compound, system, theory, remark, result
reaction SiF₃(Si(GeH₃)(SiH₃)₂) + H₂O₂ → SiF₃(OSi(GeH₃)(SiH₃)₂) + H₂O in water, "undissociated solutes at 1 mol L⁻¹ in pure water, no explicit solvent molecules", r²SCAN-D4/SMD//B3LYP-D4, checked against only a few measurements, reaction free energy at 25 °C -489.8 kJ/mol
aqueous H₂O + Si(OH)₃(Si(GeH₃)(SiH₃)₂) reaction that gives Si(OH)₄ + SiH(GeH₃)(SiH₃)₂, "undissociated solutes at 1 mol L⁻¹ in pure water, no explicit solvent molecules", ωB97M-V/C-PCM//B3LYP-D4, checked against only a few measurements, reaction free energy at 25 °C -119.5 kJ/mol
transformation of Br₂ plus GeH₂(GeH₃)₂ into GeH₃Br plus GeH₂Br(GeH₃) under aqueous conditions, "undissociated solutes at 1 mol L⁻¹ in pure water, no explicit solvent molecules", ωB97M-V/C-PCM//B3LYP-D4, checked against only a few measurements, reaction free energy at 25 °C -228.8 kJ/mol
transformation of SiHF₂(SiH₃) plus S(O)₂(OH)(OOH) into H₂SO₄ plus SiF₂(OH)(SiH₃) under aqueous conditions, "undissociated solutes at 1 mol L⁻¹ in pure water, no explicit solvent molecules", ωB97M-V/SMD//B3LYP-D4, checked against only a few measurements, reaction free energy at 25 °C -477.2 kJ/mol; electronic reaction energy ΔE -482.2 kJ/mol
reaction SiF₃(SiH(SiH₃)₂) + H₂O → SiF₃(OH) + SiH₂(SiH₃)₂ in aqueous solution, "undissociated solutes at 1 mol L⁻¹ in pure water, no explicit solvent molecules", r²SCAN-D4/SMD//B3LYP-D4, checked against only a few measurements, reaction free energy at 25 °C -109.8 kJ/mol
HCl + Sc(OH)₂(NHScCl₂(H₂O))(H₂O) → Sc(OH)₂(NH₂)(H₂O) + ScCl₃(H₂O) in aqueous solution, "undissociated solutes at 1 mol L⁻¹ in pure water, no explicit solvent molecules", PBE0-D3(BJ)/SMD//B3LYP-D4, checked against only a few measurements, reaction free energy at 25 °C -85.4 kJ/mol
transformation of H₂O₂ plus Ge(OH)(GeH₃)₂(OGeH₃) into Ge(OH)(OOH)(GeH₃)₂ plus GeH₃(OH) under aqueous conditions, "undissociated solutes at 1 mol L⁻¹ in pure water, no explicit solvent molecules", LC-ωPBE-D3(BJ)/SMD//B3LYP-D4, checked against only a few measurements, reaction free energy at 25 °C 5.9 kJ/mol
the aqueous reaction H3PO4 + GeF3(NH2) → NH3 + P(O)(OH)2(OGeF3), "undissociated molecules at 1 mol/L in pure water, no explicit solvent", ωB97M-V/SMD//B3LYP-D4, checked against only a few measurements, reaction free energy at 25 °C 24.1 kJ/mol; electronic reaction energy ΔE 17.1 kJ/mol
transformation of H₃PO₄ plus SiH₂(OH)(GeH₃) into H₂O plus P(O)(OH)₂(OSiH₂GeH₃) under aqueous conditions, "undissociated solutes at 1 mol L⁻¹ in pure water, no explicit solvent molecules", ωB97M-V/SMD//B3LYP-D4, checked against only a few measurements, reaction free energy at 25 °C 4.0 kJ/mol; electronic reaction energy ΔE -15.8 kJ/mol
aqueous reaction H2O + Si(OH)3(Si(OH)3) → SiH(OH)3 + Si(OH)4, "undissociated solutes at 1 mol L⁻¹ in pure water, no explicit solvent molecules", DLPNO-CCSD(T)/CBS//B3LYP-D4 plus ωB97M-V/SMD solvation, checked against only a few measurements, reaction free energy at 25 °C -141.4 kJ/mol
transformation of H₂O plus Si(OH)₂(CF₃)(OSiH₃) into SiH₃(OH) plus Si(OH)₃(CF₃) under aqueous conditions, "undissociated solutes at 1 mol L⁻¹ in pure water, no explicit solvent molecules", LC-ωPBE-D3(BJ)/SMD//B3LYP-D4, checked against only a few measurements, reaction free energy at 25 °C 5.0 kJ/mol
reaction of CH₃C(O)OOH with Si(OH)₃(Si(GeH₃)₂(SiH₃)) in water to give CH₃COOH and Si(OH)₃(OSi(GeH₃)₂(SiH₃)), "undissociated solutes at 1 mol L⁻¹ in pure water, no explicit solvent molecules", LC-ωPBE-D3(BJ)/SMD//B3LYP-D4, checked against only a few measurements, reaction free energy at 25 °C -505.7 kJ/mol
transformation of H₂O plus Cd(OH)(SH)(H₂O)₂ into H₂S plus Cd(OH)₂(H₂O)₂ under aqueous conditions, "undissociated solutes at 1 mol L⁻¹ in pure water, no explicit solvent molecules", ωB97M-V/SMD//B3LYP-D4, checked against only a few measurements, reaction free energy at 25 °C 68.5 kJ/mol; electronic reaction energy ΔE 89.6 kJ/mol
aqueous reaction H3PO4 + Sc(OH)2(NHScF(OH)(H2O))(H2O) → ScF(OH)(OP(O)(OH)2)(H2O) + Sc(OH)2(NH2)(H2O), "undissociated solutes at 1 mol L⁻¹ in pure water, no explicit solvent molecules", DLPNO-CCSD(T)/CBS//B3LYP-D4 plus ωB97M-V/SMD solvation, checked against only a few measurements, reaction free energy at 25 °C -101.3 kJ/mol
transformation of HCl plus Hf(OH)₃(NHHfF₃) into HfF₃Cl plus Hf(OH)₃(NH₂) under aqueous conditions, "undissociated solutes at 1 mol L⁻¹ in pure water, no explicit solvent molecules", ωB97M-V/SMD//B3LYP-D4, checked against only a few measurements, reaction free energy at 25 °C -71.5 kJ/mol; electronic reaction energy ΔE -66.7 kJ/mol
aqueous reaction H2O + H12OSi6 (SMILES O[SiH]1[SiH2][SiH2][SiH2][SiH2][SiH2]1) → SiH(OH)2(SiH2SiH2SiH2SiH2SiH3), "undissociated solutes at 1 mol L⁻¹ in pure water, no explicit solvent molecules", ωB97M-V/SMD//B3LYP-D4, checked against only a few measurements, reaction free energy at 25 °C -79.5 kJ/mol; electronic reaction energy ΔE -101.0 kJ/mol
the aqueous reaction H2O + Zn(OH)(SH)(H2O)2 → H2S + Zn(OH)2(H2O)2, "undissociated molecules at 1 mol/L in pure water, no explicit solvent", ωB97M-V/SMD//B3LYP-D4, checked against only a few measurements, reaction free energy at 25 °C 48.8 kJ/mol; electronic reaction energy ΔE 68.8 kJ/mol
formation of Si(NH₂)(SiH₃)₂(OP(O)(OH)₂) and SiH₃(NH₂) from Si(NH₂)(SiH₃)₂(NHSiH₃) and H₃PO₄ in water, "undissociated solutes at 1 mol L⁻¹ in pure water, no explicit solvent molecules", r²SCAN-D4/SMD//B3LYP-D4, checked against only a few measurements, reaction free energy at 25 °C -48.3 kJ/mol
aqueous reaction NH2OH + H16Si10 (SMILES [SiH2]1[SiH]2[SiH2][SiH]3[SiH2][SiH]1[SiH2][SiH]([SiH2]2)[SiH2]3) → H17NOSi10 (SMILES NO[Si]12[SiH2][SiH]3[SiH2][SiH]([SiH2][SiH]([SiH2]3)[SiH2]1)[SiH2]2) + H2, "undissociated solutes at 1 mol L⁻¹ in pure water, no explicit solvent molecules", LC-ωPBE-D3(BJ)/SMD//B3LYP-D4, checked against only a few measurements, reaction free energy at 25 °C -24.5 kJ/mol
transformation of NH₂OH plus SiH(SiH₃)(OSiH₃)₂ into SiH(ONH₂)(OSiH₃)₂ plus SiH₄ under aqueous conditions, "undissociated solutes at 1 mol L⁻¹ in pure water, no explicit solvent molecules", LC-ωPBE-D3(BJ)/SMD//B3LYP-D4, checked against only a few measurements, reaction free energy at 25 °C -103.8 kJ/mol
formation of SiF₃(OP(O)(OH)₂) and SiF₃(NH₂) from SiF₃(NHSiF₃) and H₃PO₄ in water, "undissociated solutes at 1 mol L⁻¹ in pure water, no explicit solvent molecules", ωB97M-V/SMD//B3LYP-D4, checked against only a few measurements, reaction free energy at 25 °C -27.8 kJ/mol; electronic reaction energy ΔE -24.1 kJ/mol
aqueous NH₃ + Hf(OH)₃(OHf(OH)₃) reaction that gives Hf(OH)₃(NH₂) + Hf(OH)₄, "undissociated solutes at 1 mol L⁻¹ in pure water, no explicit solvent molecules", ωB97M-V/C-PCM//B3LYP-D4, checked against only a few measurements, reaction free energy at 25 °C 71.3 kJ/mol
the aqueous reaction CH3C(O)OOH + SiH2(CH3)2 → CH3COOH + SiH(OH)(CH3)2, "undissociated molecules at 1 mol/L in pure water, no explicit solvent", ωB97M-V/SMD//B3LYP-D4, checked against only a few measurements, reaction free energy at 25 °C -434.2 kJ/mol; electronic reaction energy ΔE -441.7 kJ/mol
transformation of Si(CH₃)₂(OSiH₃)(CH₂CH₂CF₃) plus HF into SiF(CH₃)₂(CH₂CH₂CF₃) plus SiH₃(OH) under aqueous conditions, "undissociated solutes at 1 mol L⁻¹ in pure water, no explicit solvent molecules", ωB97M-V/C-PCM//B3LYP-D4, checked against only a few measurements, reaction free energy at 25 °C -29.6 kJ/mol
HF + Sc(OH)₂(NHScF₂(H₂O))(H₂O) → Sc(OH)₂(NH₂)(H₂O) + ScF₃(H₂O) in aqueous solution, "undissociated solutes at 1 mol L⁻¹ in pure water, no explicit solvent molecules", ωB97M-V/C-PCM//B3LYP-D4, checked against only a few measurements, reaction free energy at 25 °C -104.9 kJ/mol
the aqueous reaction HF + SiF3(Ge(SiH3)3) → SiF4 + GeH(SiH3)3, "undissociated molecules at 1 mol/L in pure water, no explicit solvent", LC-ωPBE-D3(BJ)/SMD//B3LYP-D4, checked against only a few measurements; the continuum hydrates HF too weakly, reaction free energy at 25 °C -92.3 kJ/mol
transformation of NH₂OH plus SiH(OH)₂(SiH₃) into SiH(OH)₂(ONH₂) plus SiH₄ under aqueous conditions, "undissociated solutes at 1 mol L⁻¹ in pure water, no explicit solvent molecules", r²SCAN-D4/SMD//B3LYP-D4, checked against only a few measurements, reaction free energy at 25 °C -114.6 kJ/mol
the aqueous reaction SiF3(OSiF3) + H3PO4 → SiF3(OP(O)(OH)2) + SiF3(OH), "undissociated molecules at 1 mol/L in pure water, no explicit solvent", LC-ωPBE-D3(BJ)/SMD//B3LYP-D4, checked against only a few measurements, reaction free energy at 25 °C 9.1 kJ/mol
aqueous H₂O + SiF₃(OHf(OH)₃) reaction that gives SiF₃(OH) + Hf(OH)₄, "undissociated solutes at 1 mol L⁻¹ in pure water, no explicit solvent molecules", DLPNO-CCSD(T)/CBS//B3LYP-D4 plus ωB97M-V/SMD solvation, checked against only a few measurements, reaction free energy at 25 °C 29.7 kJ/mol
aqueous reaction H2O2 + H16GeOSi9 (SMILES O[Si]12[SiH2][SiH]3[SiH2][SiH]([SiH2][SiH]([SiH2]3)[GeH2]1)[SiH2]2) → H2O + H16GeO2Si9 (SMILES O[Si]12[O][GeH2][SiH]3[SiH2][SiH]([SiH2][SiH]([SiH2]3)[SiH2]1)[SiH2]2), "undissociated solutes at 1 mol L⁻¹ in pure water, no explicit solvent molecules", r²SCAN-D4/SMD//B3LYP-D4, checked against only a few measurements, reaction free energy at 25 °C -416.4 kJ/mol
the aqueous reaction H2O2 + Si(OH)3(SiH2PH2) → H2O + Si(OH)3(OSiH2PH2), "undissociated molecules at 1 mol/L in pure water, no explicit solvent", r²SCAN-D4/SMD//B3LYP-D4, checked against only a few measurements, reaction free energy at 25 °C -538.7 kJ/mol
reaction SiF(NH₂)₂(N(SiH₃)₂) + H₂O₂ → SiF(NH₂)₂(OOH) + SiH₃(NHSiH₃) in aqueous solution, "undissociated solutes at 1 mol L⁻¹ in pure water, no explicit solvent molecules", ωB97M-V/C-PCM//B3LYP-D4, checked against only a few measurements, reaction free energy at 25 °C -21.6 kJ/mol